Computed values

Compound, Case, Method, Remark, Result
V_O in amorphous In-Ga-Zn-O (In:Ga:Zn = 4:2:3 at. ratio), "E_F at CBM, ½O2 as reference state, 168-atom structure no. 1", HSE06 (relaxed in HSE06), a learned potential made the glass; not checked against measurements, "combined formation (lowest) and long-range migration energy, E_f + E_b, in the +2 charge state 3.60 eV"
H interstitial defect in amorphous Ga2O3, "average over samples, Fermi energy at the conduction band bottom, with respect to ½H2", HSE06 (relaxed in HSE06), "a learned potential made the glass; the activation energy is too high, to judge by measurements", "combined formation (lowest) and long-range migration energy, E_f + E_b, in the +1 charge state 1.22 eV"
an O vacancy in amorphous Ga-Zn oxide (Ga:Zn = 1:2), "156-atom sample no. 6, Fermi level at the conduction band minimum, against ½O2", HSE06 (relaxed in HSE06), a learned potential made the glass; not checked against measurements, "combined formation (lowest) and long-range migration energy, E_f + E_b, in the +2 charge state 4.76 eV"
H interstitial in 5:1:6 (In:Ga:Zn) amorphous In-Ga-Zn oxide, "E_F at CBM, ½H2 as reference state, 162-atom structure no. 1", HSE06 (relaxed in HSE06), "a learned potential made the glass; the activation energy is too high, to judge by measurements", "combined formation (lowest) and long-range migration energy, E_f + E_b, in the +1 charge state -0.05 eV"
an O vacancy in amorphous Ga-Zn oxide (Ga:Zn = 5:1), "174-atom sample no. 1, Fermi level at the conduction band minimum, against ½O2", HSE, a learned potential made the glass; not checked against measurements; corrected for the glass's own relaxation; a lower path may be missing, "combined formation (lowest) and long-range migration energy, E_f + E_b, in the +2 charge state 5.21 eV"
interstitial hydrogen in amorphous indium gallium oxide (In:Ga = 3:1), "E_F at CBM, ½H2 as reference state, 180-atom structure no. 4", HSE06 (relaxed in HSE06), "a learned potential made the glass; the activation energy is too high, to judge by measurements", "combined formation (lowest) and long-range migration energy, E_f + E_b, in the +1 charge state 0.02 eV"
interstitial H in amorphous In-Ga-Zn oxide (In:Ga:Zn = 1:1:2), "162-atom sample no. 6, Fermi level at the conduction band minimum, against ½H2", DD-PBE0, "a learned potential made the glass; the activation energy is too high, to judge by measurements", "combined formation (lowest) and long-range migration energy, E_f + E_b, in the +1 charge state 0.69 eV"
H interstitial in 1:3:2 (In:Ga:Zn) amorphous In-Ga-Zn oxide, "E_F at CBM, ½H2 as reference state, 168-atom structure no. 6", DD-PBE0, "a learned potential made the glass; the activation energy is too high, to judge by measurements", "combined formation (lowest) and long-range migration energy, E_f + E_b, in the +1 charge state 1.18 eV"
"V_O defect in amorphous In-Zn oxide, In/Zn = 1/2", "E_F at CBM, ½O2 as reference state, 156-atom structure no. 4", HSE06 (relaxed in HSE06), a learned potential made the glass; not checked against measurements, "combined formation (lowest) and long-range migration energy, E_f + E_b, in the +2 charge state 2.54 eV"
H_i in low-density a-InGaZnO4 (ρ = 5.53 g/cm³), "E_F at CBM, ½H2 as reference state, 168-atom structure no. 3", r²SCAN, "a learned potential made the glass; the activation energy is too high, to judge by measurements", "combined formation (lowest) and long-range migration energy, E_f + E_b, in the +1 charge state 0.09 eV"
H interstitial in 5:1:3 (In:Ga:Zn) amorphous In-Ga-Zn oxide, "E_F at CBM, ½H2 as reference state, 168-atom structure no. 6", HISS, "a learned potential made the glass; the activation energy is too high, to judge by measurements", "combined formation (lowest) and long-range migration energy, E_f + E_b, in the +1 charge state 0.38 eV"
V_O in amorphous In-Ga-Zn-O (In:Ga:Zn = 2:1:1 at. ratio), "E_F at CBM, ½O2 as reference state, 171-atom structure no. 5", HSE, a learned potential made the glass; not checked against measurements, "combined formation (lowest) and long-range migration energy, E_f + E_b, in the +2 charge state 3.35 eV"
interstitial H in amorphous In-Ga-Zn oxide (In:Ga:Zn = 3:1:1), "168-atom sample no. 6, Fermi level at the conduction band minimum, against ½H2", HSE, "a learned potential made the glass; the activation energy is too high, to judge by measurements", "combined formation (lowest) and long-range migration energy, E_f + E_b, in the +1 charge state 0.17 eV"
H interstitial in 4:1:1 (In:Ga:Sn) amorphous In-Ga-Sn oxide, "E_F at CBM, ½H2 as reference state, 155-atom structure no. 1", HISS, "a learned potential made the glass; the activation energy is too high, to judge by measurements", "combined formation (lowest) and long-range migration energy, E_f + E_b, in the +1 charge state 0.33 eV"
H interstitial in 3:1:2 (In:Ga:Zn) amorphous In-Ga-Zn oxide, "E_F at CBM, ½H2 as reference state, 168-atom structure no. 5", DD-PBE0, "a learned potential made the glass; the activation energy is too high, to judge by measurements; the highest saddle's energy is only estimated", "combined formation (lowest) and long-range migration energy, E_f + E_b, in the +1 charge state 0.44 eV"
interstitial hydrogen in amorphous gallium zinc oxide (Ga:Zn = 1:1), "E_F at CBM, ½H2 as reference state, 162-atom structure no. 2", DD-PBE0, "a learned potential made the glass; the activation energy is too high, to judge by measurements", "combined formation (lowest) and long-range migration energy, E_f + E_b, in the +1 charge state 1.40 eV"
V_O in amorphous In-Ga-Zn-O (In:Ga:Zn = 1:4:1 at. ratio), "E_F at CBM, ½O2 as reference state, 174-atom structure no. 4", HSE, a learned potential made the glass; not checked against measurements, "combined formation (lowest) and long-range migration energy, E_f + E_b, in the +2 charge state 3.99 eV"
interstitial hydrogen in amorphous gallium zinc oxide (Ga:Zn = 1:5), "E_F at CBM, ½H2 as reference state, 150-atom structure no. 7", HSE06 (relaxed in HSE06), "a learned potential made the glass; the activation energy is too high, to judge by measurements", "combined formation (lowest) and long-range migration energy, E_f + E_b, in the +1 charge state 0.44 eV"
V_O in amorphous In-Ga-Zn-O (In:Ga:Zn = 1:1:4 at. ratio), "E_F at CBM, ½O2 as reference state, 156-atom structure no. 2", HSE06 (relaxed in HSE06), a learned potential made the glass; not checked against measurements; corrected for the glass's own relaxation, "combined formation (lowest) and long-range migration energy, E_f + E_b, in the +2 charge state 3.58 eV"
interstitial hydrogen in amorphous indium gallium oxide (In:Ga = 1:2), "E_F at CBM, ½H2 as reference state, 180-atom structure no. 8", HSE, "a learned potential made the glass; the activation energy is too high, to judge by measurements", "combined formation (lowest) and long-range migration energy, E_f + E_b, in the +1 charge state 0.72 eV"
interstitial H in amorphous In2O3, "180-atom sample no. 7, Fermi level at the conduction band minimum, against ½H2", HISS, "a learned potential made the glass; the activation energy is too high, to judge by measurements", "combined formation (lowest) and long-range migration energy, E_f + E_b, in the +1 charge state 0.12 eV"
V_O in amorphous In-Ga-Zn-O (In:Ga:Zn = 2:3:1 at. ratio), "average over samples, Fermi energy at the conduction band bottom, with respect to ½O2", DD-PBE0, a learned potential made the glass; not checked against measurements, "combined formation (lowest) and long-range migration energy, E_f + E_b, in the +2 charge state 4.55 eV"
H interstitial in 2:1:2 (In:Ga:Zn) amorphous In-Ga-Zn oxide, "E_F at CBM, ½H2 as reference state, 161-atom structure no. 1", r²SCAN, "a learned potential made the glass; the activation energy is too high, to judge by measurements", "combined formation (lowest) and long-range migration energy, E_f + E_b, in the +1 charge state -0.03 eV"
H interstitial in 10:1:1 (In:Ga:Zn) amorphous In-Ga-Zn oxide, "E_F at CBM, ½H2 as reference state, 177-atom structure no. 1", DD-PBE0, "a learned potential made the glass; the activation energy is too high, to judge by measurements; the highest saddle's energy is only estimated", "combined formation (lowest) and long-range migration energy, E_f + E_b, in the +1 charge state 0.16 eV"